When the reaction Ru(cymene)(chd) → C16H21Ru* + H* (by C-H scission; Ru(cymene)(chd) = (1,3-cyclohexadiene)(p-cymene)ruthenium) at a full inhibitor layer of bis(dimethylamino)dimethylsilane (bound by SiMe2(NMe2)2 → SiC6H17N2* + ½ H2; 1.9 per nm²), less one molecule per cell, on clean Ru(0001) (at a gas pressure of 10 Pa, in a 1.57 nm² simulation cell) is calculated with transition-state theory on r2SCAN+rVV10 (remark: not checked against measurements; from a constrained structure, not a true saddle; the top may be a constrained point on the way into the layer; with estimated vibrations), the Arrhenius activation energy of the reaction from the adsorbed state (250 °C) is 0.96 eV, the log10 of the prefactor of the reaction from the adsorbed state in s⁻¹ (250 °C) is 13.0, the log10 of the rate constant of the reaction from the adsorbed state in s⁻¹ (250 °C) is 3.8 and the log10 of the reaction probability per collision (250 °C) is -2.4. We ran transition-state theory on rev-vdW-DF2//r2SCAN+rVV10 on the reaction O-H* + Hf(MeCp)2Me2 → O-Hf(MeCp)2Me* + CH4 (Hf(MeCp)2Me2 = dimethylbis(methylcyclopentadienyl)hafnium) at a full inhibitor layer of (dimethylamino)trimethylsilane (bound by SiMe3(NMe2) + H* → SiC3H9* + C2H7N; 2.8 per nm²), less one molecule per cell, on a-SiO₂ slab with 4.1 surface OH per nm² (at a gas pressure of 10 Pa, in a 1.45 nm² simulation cell) (remark: not checked against measurements; one patch of a glass that a learned potential made; the slab has a lower form; with estimated vibrations) and found that its Arrhenius activation energy of the reaction from the adsorbed state (250 °C) is 1.13 eV, its log10 of the rate constant of the reaction from the adsorbed state in s⁻¹ (250 °C) is 1.4, its log10 of the reverse rate constant in s⁻¹ (250 °C) is -4.9 and its log10 of the reaction probability per collision (250 °C) is -10.4.